Simulation summary

formula, space group, system, method, remark, "lowest principal value of the elastic dipole difference, saddle point minus orientation-averaged ground state (positive = expansive) [eV]", "ΔP2 (ΔP1 ≤ ΔP2 ≤ ΔP3), principal values of the saddle-point elastic dipole minus the orientation-averaged ground-state dipole, positive = expansive [eV]", "highest principal value of the activation elastic dipole tensor (saddle point minus orientation-averaged ground state, positive for expansion) [eV]"
MgO, Fm-3m, "Au migration by the interstitial mechanism, path: the lowest for long-range travel, charge -1", PBEsol, a rival form or path lies close; not checked against measurements, -15.9, 6.2, 13.5
zinc-blende AlAs, F-43m, "Zn migration by the interstitial mechanism, path: the lowest for long-range travel, charge 0", PBEsol, a rival form or path lies close; not checked against measurements, -6.3, 5.1, 5.1
C-type Sc2O3, -, "Ti diffusing interstitially, path: the lowest for long-range travel, charge +2", PBEsol, the supercell may bias an open shell's anisotropy; not checked against measurements, -10.5, 2.0, 16.1